Mo₂NbSe₄Te₂, ultrathin sheet | DFT-PBEsol | work function φ 5.05 eV
rutile O₂V (P4₂/mnm), (101)-oriented surface, thickness t = 4.8 Å | DFT-PBEsol | work function φ 5.07 eV [measured: O2V (P21/c): work function = 4.81 eV]
Ag₅Au₄In, (100) slab, with a thickness of about 7 Å, orientation given in the ordered crystal's own axes | DFT-HSE06 (remark: doubtful) | work function φ 4.22 eV
BaCu₂In (R3̄m), (112̄0)-oriented surface, thickness t = 6.7 Å | DFT-r2SCAN | work function φ 3.18 eV
ScTeSe4 (C2/m), sheet, 2 layers | HSE06+D3(BJ) (remark: doubtful) | work function φ 6.10 eV
PdTiZn₂ (F4̄3m), (110)-oriented surface, thickness t = 6.5 Å | optB88-vdW | work function φ 4.47 eV
CoGa₃Zr₂, (101̄0) slab, ~9 Å thick, indexed on the ordered crystal's axes, outermost Ga replaced by Si | DFT (LDA) | work function φ 3.90 eV
Au5Cu4, (001) film, about 7 Å thick, with Ag for the outermost Au | DFT-PBEsol | work function φ 4.35 eV
CaMgGa2Al (I-4m2), (100) surface, 6.4 Å film | MS0 | work function φ 3.81 eV
Ga₃Pt₂Sc₃ (P6̄2m), (101̄0)-oriented surface, thickness t = 6.1 Å | DFT-r2SCAN | work function φ 3.50 eV
Ca₃Ge₂In₃Rh (P6̄2m), (101̄0)-oriented surface, thickness t = 19.0 Å | DFT-HSE06 | work function φ 3.19 eV
Ga₃V (I4/mmm), (100)-oriented surface, thickness t = 3.7 Å | DFT (LDA) | work function φ 4.51 eV
TaSiTe (P4/nmm), sheet, 3 layers | optB88-vdW | work function φ 4.31 eV
Sc2HfIn (P4/mmm), (110) surface, 6.9 Å film | DFT-r2SCAN | work function φ 3.77 eV
Al₃CuNb₂ (P6₃/mmc), (101̄0)-oriented surface, thickness t = 13.3 Å | DFT (LDA) | work function φ 4.38 eV
CrMnV₂ (Fm3̄m), (110)-oriented surface, thickness t = 4.0 Å | vdW-DF2 | work function φ 4.78 eV
C₅Ti₃V₂, (010) slab, around 8 Å in thickness | DFT-HSE06 | work function φ 4.14 eV
Ag₆CaY₂ (P6/mmm), (101̄0)-oriented surface, thickness t = 14.0 Å | DFT-HSE06 | work function φ 3.73 eV
SY, (001) slab, around 11 Å in thickness | DFT-PBEsol | work function φ 2.46 eV
CrV₅ (Cmmm), (100)-oriented surface, thickness t = 6.2 Å | DFT-HSE06 | work function φ 4.85 eV
In₃Mg₂Pd₂ (C2/m), (110)-oriented surface, thickness t = 7.8 Å | DFT (LDA) (remark: doubtful: the cells may differ in a second way, such as a distortion that only some of them made, so their differences needn't come from the stated change) | work function φ 3.98 eV
Mn₃Ni₂ (P4/mmm), (001)-oriented surface, thickness t = 7.6 Å | r2SCAN+rVV10 | work function φ 4.07 eV
Ga₂PSb (C2/m), (010)-oriented surface, thickness t = 3.7 Å | DFT-PBEsol | work function φ 4.85 eV
CsCuF₃ (P4/mbm), (100)-oriented surface, thickness t = 6.4 Å | PBEsol+SOC (remark: doubtful) | work function φ 5.59 eV
Au₃InMg₄ (R3̄m), (101̄0)-oriented surface, thickness t = 4.1 Å | HISS | work function φ 3.60 eV
MoTaW₂, (010) slab, ~11 Å thick, indexed on the ordered crystal's axes, outermost Mo replaced by Nb | DFT-PBEsol | work function φ 4.78 eV
TaAlSi, (0001) film, about 11 Å thick, with Ge for the outermost Al | MS0 | work function φ 4.12 eV
MoB, (100) film, about 8 Å thick, with Ta for the outermost Mo | DFT-PBEsol | work function φ 4.64 eV
Mg4ZnGa, (110) film, about 12 Å thick, with Si for the outermost Ga | DFT-PBEsol (remark: doubtful) | work function φ 3.86 eV
AuIn₄Ti₅ (P4/mmm), (101)-oriented surface, thickness t = 11.7 Å | DFT-PBEsol | work function φ 3.80 eV
CuMgNiY (F4̄3m), (110)-oriented surface, thickness t = 4.6 Å | DFT-HSE06 | work function φ 2.75 eV
Fe₂MnNi (P4mm), (110)-oriented surface, thickness t = 3.4 Å | DFT-PBEsol | work function φ 4.60 eV